* R8 Si in R-3, -1% biaxial strain in the (0001) plane: GGA-PBEsol strain energy 2.279 meV per atom, avg. in-plane stress (+ = tension) -2.048 GPa
* GdCo4B4 in P42/nmc, uniaxially strained by +1.2% along [110]: GGA-PBE average Poisson strain -0.289 %
* ordered Mg0.8Zn0.2O in R-3m, under biaxial strain of +1.5% in the (10-10) plane: GGA-PBE cell parameter a 3.015 Å, cell parameter along the c axis 37.49 Å, density 4.051 g/cm³, ⟨dNN⟩ 2.122 Å, minimum distance from Zn to its nearest neighbors 2.139 Å, maximum first-shell bond length around zinc 2.199 Å
* Ga2Al2B3As7 in I-4m2, at 10 GPa: PET-OMat-S (machine-learned potential) atomic volume 17.4 Å³/atom
* WTiSe4, 2D slab: GGA-PBEsol minimum optical phonon frequency ω_min at the Γ point (imaginary modes negative) 95.32 cm⁻¹
* MnCuTe2 in P-3m1: PET-OMat-S (machine-learned potential) (remark: without LO-TO splitting) highest Γ-point phonon frequency 156 cm⁻¹
* ordered Ta0.5Nb0.5N in Imm2, under biaxial strain of -1.5% in the (001) plane: PET-MAD-S 1.6 (machine-learned potential) atomic volume 10.6 Å³/atom
* LaYNb2O8 in C2, shear strain of +6.75% between the [100] and [010] directions: PBE0@PBE calculated Eg^dir 6.506 eV
* MgHgSe2 in P3m1: GGA-PBEsol atomic volume 27.6 Å³/atom
* GaAl2P3 in P3m1, on the lattice of GaAl2As3: GGA-PBE (remark: doubtful) static dielectric constant 12.8
* TaPtS4 in P2/m, at 0.5 GPa: r²SCAN+D3(BJ) atomic volume 19.6 Å³/atom
* HfNbTi2O8 in Pmmm, +1% biaxial strain in the (001) plane: r²SCAN maximum first-shell bond length around oxygen 2.097 Å, out-of-plane strain normal to (001) -0.470 %